Ni/Si-terminated NiSi(010) with S in a subsurface interstitial position, with b < a < c, S loading of 1.7 atoms/nm², energetically preferred site 2.15 to 4.3 Å deep | RPBE on rescaled rev-vdW-DF2 geometries (remark: the same calculation in rev-vdW-DF2 missed its lab check on pure metals; metastable, as a structure with a displaced host atom lies over 1 eV lower) | ΔE_abs of S vs. gas-phase H2S − H2 (negative = exothermic) 3.57 eV | energy referenced to sulfur adsorbed on the surface 5.03 eV
subsurface B_i in Rh(100), B: 1.7 at./nm², strongest-binding site ≤ 2.15 Å deep | BEEF-vdW on rescaled rev-vdW-DF2 geometries (remark: the same calculation in rev-vdW-DF2 missed its lab check on pure metals) | absorption energy of B relative to BH3(g) − 3/2 H2(g) (negative = exothermic) -1.22 eV | energy referenced to boron adsorbed on the surface 0.82 eV
subsurface P_i in Ru(10-11), 1.5 P/nm², most stable site at a depth of 2.15–4.3 Å | RPBE on rescaled rev-vdW-DF2 geometries (remark: the same calculation in rev-vdW-DF2 missed its lab check on pure metals; metastable, as a structure with a displaced host atom lies over 1 eV lower) | absorption energy of P relative to PH3(g) − 3/2 H2(g) (negative = exothermic) 2.89 eV | energy referenced to phosphorus adsorbed on the surface 5.41 eV
Si/Ti-terminated Ti5Si3(0001) with H in a subsurface interstitial position, H: 2.1 at./nm², strongest-binding site ≤ 2.15 Å deep | BEEF-vdW on rescaled rev-vdW-DF2 geometries (remark: the same calculation in rev-vdW-DF2 missed its lab check on pure metals) | incorporation energy of H with μ_H = ½ E(H2) (gas-phase molecule, negative if exothermic) -0.37 eV | energy referenced to hydrogen adsorbed on the surface 0.83 eV